Computed values

formula; space group; system; functional; remark; V/N [Å3/atom]
RbSe; Immm; -; r2SCAN; -; 42.5
Cs₂HgTe₂; I4/mmm; -; HSE06; -; 58.3
ordered Sr₂TeBr₀.₅Cl₁.₅; Cm; -; r²SCAN+D3(BJ); -; 32.5
ordered Mg₀.₄Cd₀.₆S₀.₈Se₀.₂; Imm2; biaxially strained by +1.5% in the (001) plane; r²SCAN-L; -; 25.1
ordered Hg₀.₂₅Zn₀.₇₅Se₀.₇₅Te₀.₂₅; P3m1; -; Stillinger-Weber (force field); -; 25.2
Sc2GaN3; I4/mmm; +2% biaxial strain in the (001) plane; PET-OMAD-S (machine-learned potential); -; 10.9
CaSb2S3O; Cm; -; vdW-DF2; doubtful: it relaxed to a cell whose proportions differ from the given one's by over 8%; 26.9
AgCu₈; I4/mmm; biaxially strained by +0.8% in the (001) plane; HSE06; -; 12.7
PtAuIn; Imma; -; r2SCAN; -; 21.0
AgCuHgSnTe₄; I4̄; under 6 GPa; r2SCAN; -; 28.9
Rh2Ni2Mg3In; Fmmm; -; optB88-vdW; -; 15.2
Hf2PbC; P63/mmc; -0.75% biaxial strain in the (0001) plane; N12; -; 17.2